NiPdSi2 [P21/m], external pressure of 6 GPa | r²SCAN+SOC | density of electronic states g(E) within roughly 0.2 eV on either side of the Fermi level: 0.291 states/eV per atom
Ga5NAs3Sb [R3m] | WC | density of electronic states g(E) within roughly 0.2 eV on either side of the Fermi level: 0.084 states/eV per atom
tetra-auricupride (CuAu), -4.5% equibiaxial strain in (100) | optB88-vdW | density of electronic states g(E) within roughly 0.2 eV on either side of the Fermi level: 0.268 states/eV per atom | average Fermi velocity: 11.65 10⁵ m/s | mean in-plane stress σ∥ (positive = tensile): -2.992 GPa
Al3Fe2Mn [Cmmm], external pressure of 2 GPa | WC | density of electronic states g(E) within roughly 0.2 eV on either side of the Fermi level: 0.916 states/eV per atom | spin polarization near the Fermi level: -69.14 % | maximum spin magnetic moment on a single atom: 2.091 Bohr magnetons
Pd4NiPt5 [P4/mmm], lattice fixed to that of Pt5NiCu4 | TASK | density of electronic states g(E) within roughly 0.2 eV on either side of the Fermi level: 1.189 states/eV per atom | spin polarization near the Fermi level: -16.45 % | maximum spin magnetic moment on a single atom: 0.924 Bohr magnetons
CoIr2Nb [P4/mmm] | GGA-PBEsol | density of electronic states g(E) within roughly 0.2 eV on either side of the Fermi level: 0.526 states/eV per atom | average Fermi velocity: 4.788 10⁵ m/s | relative energy E_rel (reference: Cmcm structure): 12.26 meV atom⁻¹
CuInSn [F-43m], +2% uniaxial strain along [100] | r²SCAN | density of electronic states g(E) within roughly 0.2 eV on either side of the Fermi level: 0.342 states/eV per atom | average Fermi velocity: 11.78 10⁵ m/s
AgAu [Pm-3m] | GGA-PBEsol | density of electronic states g(E) within roughly 0.2 eV on either side of the Fermi level: 0.292 states/eV per atom | relative energy E_rel (reference: I41/amd structure): 53.25 meV atom⁻¹
In2AgAu2Pt [R3m], external pressure of 1.5 GPa | WC | density of electronic states g(E) within roughly 0.2 eV on either side of the Fermi level: 0.387 states/eV per atom
AuIr2Zr [P4/mmm] | GGA-PBEsol | density of electronic states g(E) within roughly 0.2 eV on either side of the Fermi level: 0.741 states/eV per atom | average Fermi velocity: 3.454 10⁵ m/s
Mn2NiMoO6 [R3], at 4 GPa | SOGGA11 | density of electronic states g(E) within roughly 0.2 eV on either side of the Fermi level: 0.534 states/eV per atom | spin polarization near the Fermi level: -47.73 % | maximum spin magnetic moment on a single atom: 3.940 Bohr magnetons
Cu3W2Ti2 [P3m1] | HISS | density of electronic states g(E) within roughly 0.2 eV on either side of the Fermi level: 0.494 states/eV per atom
Al3NiCo [Imm2] | LDA | density of electronic states g(E) within roughly 0.2 eV on either side of the Fermi level: 0.623 states/eV per atom
IrFeYSi2 [I-4m2], +2% (001) biaxial strain, out-of-plane dimension fixed | HISS+SOC | density of electronic states g(E) within roughly 0.2 eV on either side of the Fermi level: 0.260 states/eV per atom | ΔE vs. the undeformed cell: 16.19 meV atom⁻¹ | mean in-plane stress σ∥ (positive = tensile): 8.049 GPa
Ca2Pd3As [R-3m] | TM | density of electronic states g(E) within roughly 0.2 eV on either side of the Fermi level: 0.459 states/eV per atom
Cu2TiSc [P4/mmm] | r²SCAN | density of electronic states g(E) within roughly 0.2 eV on either side of the Fermi level: 0.874 states/eV per atom | average Fermi velocity: 2.983 10⁵ m/s | spin polarization near the Fermi level: 25.70 % | maximum spin magnetic moment on a single atom: 0.538 Bohr magnetons